First-principles data

Calculations on CrCoAs in P4/nmm (+1.5% biaxial strain in the (001) plane) with PET-OMat-S (machine-learned potential) yield an elastic strain energy of 1.857 meV/atom and an average of the two in-plane principal stresses (tension taken as positive) of 1.512 GPa. Calculations on face-centered cubic Sr with DFT-PBEsol (remark: doubtful: differences from other cells or methods may come from unequal k-meshes, smearings or other settings) yield a K_0 of 13 GPa. In experiments on it, the bulk modulus is 11.6 GPa (298 K, isothermal). Calculations on Pt₈In₂Se in P4/mmm, #123 with PET-OMat-S (machine-learned potential) yield an atomic volume of 17.0 A^3/atom. Calculations on ordered CsTlI₁.₅Cl₁.₅ in R3m, #160 (biaxially strained by -0.5% in the (0001) plane) with DFT-PBEsol yield an a-axis lattice constant of 8.255 Å, a c lattice constant of 20.20 Å, a crystal density of 4.853 g/cc, an avg. NN distance r_NN of 2.987 Å, a shortest I–neighbor distance in the first coordination shell of 2.926 Å and a distance from I to its farthest first-shell neighbor of 3.298 Å. Calculations on Tb₂FeHg₈ in P4/mmm, #123 with DFT-PBE yield an a-axis lattice constant of 4.729 Å and a c lattice constant of 11.77 Å. Calculations on ordered Ta₀.₅Nb₀.₅Fe₂Al in R3̄m, #166 with DFT-PBE yield an a-axis lattice constant of 4.177 Å, a c lattice constant of 20.46 Å, a crystal density of 8.883 g/cc and an avg. NN distance r_NN of 2.557 Å. With DFT (r2SCAN), we obtain for Sr2FeNbO6 in P4/mmm (on the lattice of Ba2FeNbO6) a N(E) within ~0.2 eV of E_F of 0.145 states/eV per atom, a DOS spin polarization near E_F of -60.16 % and a maximum spin magnetic moment on a single atom of 4.030 μ_B. Calculations on Ba4Zr3SnO12 in P4/mmm with rigid-ion Morse (force field) yield a K_0 of 174 GPa. With DFT (LDA), we obtain for rock-salt LaTe in Fm3̄m, #225 a N(E) within ~0.2 eV of E_F of 0.555 states/eV per atom and an average v_F of 8.507 10⁵ m/s. With WC, we obtain for LiRhSc2 in Fm-3m an atomic volume of 17.2 A^3/atom. With vdW-DF, we obtain for WMo3S3Se5 in Pm a ΔH_f of -0.79 eV/atom. Calculations on NbS2 in P-3m1 (on the lattice of PtS2) with PBE+D3(BJ) yield a N(E) within ~0.2 eV of E_F of 0.903 states/eV per atom, an average v_F of 3.193 10⁵ m/s, a VRH shear modulus G of 42.05 GPa, a VRH Young's modulus of 110.0 GPa, a single-crystal elastic constant C11 of 131.8 GPa and a single-crystal elastic constant C12 of 46.57 GPa. Calculations on Cu3Au-type PtNi₃ with DFT (r2SCAN) yield a magnetic moment of 0.68 μB per atom. In the lab, PtNi3 (Pm-3m) shows a saturation moment per atom of 0.38 μB (Cu3Au type (L1_2), ordered, annealed, ordered; extrapolated to 0 K). With MACE-MPA-0 (machine-learned potential), we obtain for CuInSSe in Pmm2 a lowest ω_opt(Γ) (< 0 if imaginary) of 54.88 cm⁻¹. Calculations on Nb₂Ru₃ in R3̄m, #166 (in the Mo₂Ru₃ lattice) with revTPSS yield a computed band gap of 0.00 eV. When unstrained Nb2Ru3 (phase not stated) is measured, the band gap is 0 eV (a metal, no gap). Calculations on MoGeSi in P4/mmm, #123 (under biaxial strain of +1.5% in the (001) plane, other dimensions fixed) with MACE-MPA-0 (machine-learned potential) yield an elastic strain energy of 9.113 meV/atom and an average of the two in-plane principal stresses (tension taken as positive) of 6.371 GPa.